Calculated properties

Within optB88-vdW on rev-vdW-DF2 geometries, an ordered monolayer of the thiol C11H25NS (R-SH → RS* + ½ H2, R = 11-aminoundecyl) on pristine NiAl(110) (surface density 3.46 molecules per nm², 2 in each cell) (remark: this kind of calculation missed its lab check; such changes were mostly too negative; noisy by about 0.05 eV) is found to have a ΔΦ of -1.79 eV.

Within r2SCAN+rVV10 on rev-vdW-DF2 geometries, an ordered monolayer of the carboxylic acid C7HF5O2 (R-COOH → RCOO* + ½ H2, R = pentafluorophenyl) on bare TiN(100) (3.74 molecules per nm², 2 per cell) (remark: this kind of calculation missed its lab check; such changes were mostly too negative) is found to have a ΔΦ of 1.79 eV.

Within optB88-vdW on rev-vdW-DF2 geometries, an ordered monolayer of the thiol C11H24S (R-SH → RS* + ½ H2, R = undecyl) on pristine RuAl(110) (surface density 3.19 molecules per nm², 2 in each cell) (remark: this kind of calculation missed its lab check; r2SCAN+rVV10's magnetism here may be an artefact; such changes were mostly too negative; noisy by about 0.05 eV) is found to have a ΔΦ of -1.01 eV.

Within optB88-vdW on rev-vdW-DF2 geometries, an ordered monolayer of the carboxylic acid C7H5F9O2 (R-COOH → RCOO* + ½ H2, R = 1H,1H,2H,2H-perfluorohexyl) on Mo(110) (clean surface) (surface density 2.38 molecules per nm², 1 in each cell) (remark: this kind of calculation missed its lab check; such changes were mostly too negative; noisy by about 0.05 eV; a carboxylate has bent over, and binds through its carbon too) is found to have a ΔΦ of 0.47 eV.